DFT results

With r2SCAN, we obtain for a-SiB:H (28 at.% Si, 54 at.% B and 18 at.% H, mass density 1.640 g cm⁻³) (remark: a learned potential made the glass) an ε(0) of 9.36.
With r2SCAN+rVV10, we obtain for amorphous As27Si10Ge9Se54 (remark: a learned potential made the glass) a gravimetric density of 4.049 g/cc, a Young's modulus E of 15.9 GPa, a CN_avg of 2.65, an avg. bond length of 2.388 Å and a per-atom formation energy of -0.170 eV per atom.
With r2SCAN+rVV10, we obtain for a-Y–Zr–La–O (13.5 at.% Y, 13.1 at.% Zr, 10.8 at.% La and 62.6 at.% O) (remark: a learned potential made the glass) a gravimetric density of 5.609 g/cc, a Young's modulus E of 104 GPa, an avg. CN of cations of 6.44, an avg. bond length of 2.299 Å and a per-atom formation energy of -3.75 eV per atom.
With HSE06, we obtain for a-Si–Mg–O (23.4 at.% Si, 14.9 at.% Mg and 61.7 at.% O) (remark: a learned potential made the glass) a computed band gap E_g including band-tail states of 5.58 eV.
With r2SCAN, we obtain for a-Zr–Ba–Al–O–N (30.1 at.% Zr, 5.6 at.% Ba, 4.4 at.% Al, 34.7 at.% O and 25.1 at.% N) (remark: a learned potential made the glass) an ε(0) of 23.0.
Calculations on a-Si–Al–Li–O (24.2 at.% Si, 7.2 at.% Al, 6.4 at.% Li and 62.3 at.% O) with r2SCAN with HSE06's shift (remark: a learned potential made the glass) yield a computed Tauc gap of 6.93 eV and an index of refraction at 633 nm of 1.529.
Calculations on amorphous B53Zn29Mg18 oxide with r2SCAN with HSE06's shift (remark: a learned potential made the glass) yield a computed Tauc gap of 4.87 eV and an index of refraction at 633 nm of 1.668.
Calculations on a-GaAsTe (atomic ratio Ga:As:Te = 30:6:64) with r2SCAN with HSE06's shift (remark: a learned potential made the glass) yield an index of refraction at 1550 nm of 3.767.
With r2SCAN with HSE06's shift, we obtain for a-Ta–Hf–O (22.2 at.% Ta, 7.4 at.% Hf and 70.4 at.% O) (remark: a learned potential made the glass) a computed Tauc gap of 4.75 eV and an index of refraction at 633 nm of 2.106.
Calculations on a-Hf–Al–Zr–Si–O (17.8 at.% Hf, 9.4 at.% Al, 5.9 at.% Zr, 1.7 at.% Si and 65.1 at.% O) with r2SCAN (remark: a learned potential made the glass) yield an ε(0) of 16.4.
With r2SCAN+rVV10, we obtain for a-Zr–Ti–Hf–O (18.3 at.% Zr, 8.3 at.% Ti, 6.7 at.% Hf and 66.7 at.% O) (remark: a learned potential made the glass) a gravimetric density of 5.955 g/cc, a Young's modulus E of 137 GPa, an avg. CN of cations of 6.33, an avg. bond length of 2.086 Å and a per-atom formation energy of -3.59 eV per atom.
Calculations on FeCoMoB amorphous alloy (atomic ratio Fe:Co:Mo:B = 45:21:15:19) with r2SCAN (remark: a learned potential made the glass) yield a gravimetric density of 8.093 g/cc, a CN_avg of 12.2, an avg. bond length of 2.508 Å and a per-atom formation energy of 0.0838 eV per atom.